{"compound": "Cd2HgSeTe2", "space_group": "P3m1", "system": "Bi substituting for Se, 1 in 4", "method": "DFT-PBEsol", "unit-cell parameter a [Å]": 4.547, "unit cell dimension c [Å]": 11.04, "average distance from the dopant site to its 4 nearest neighbors [Å]": 2.826, "per-atom volume change ΔV/V0 [%]": 1.966}
{"compound": "monoclinic CuAl3", "space_group": "C2/m", "method": "DFT-PBEsol", "unit-cell parameter a [Å]": 4.873, "unit-cell edge length b [Å]": 2.807, "unit cell dimension c [Å]": 8.814}
{"compound": "Ni6GeSi", "space_group": "P4/mmm", "system": "Al substituting for Ni (next to 8 Ni and 4 Si), 16.7% Al", "method": "DFT-PBEsol", "unit-cell parameter a [Å]": 3.657, "unit cell dimension c [Å]": 6.661, "average distance from the dopant site to its 12 nearest neighbors [Å]": 2.477, "per-atom volume change ΔV/V0 [%]": 4.542}
{"compound": "MgH2O2", "system": "lithium incorporated on the magnesium sublattice (LiMg) in a sheet, substitution level 1/7", "method": "DFT-PBEsol", "unit-cell parameter a [Å]": 3.126, "z_max − z_min of the atomic positions [Å]": 4.049, "average distance from the dopant site to its 6 nearest neighbors [Å]": 2.142, "relative change in area per atom [%]": -0.752}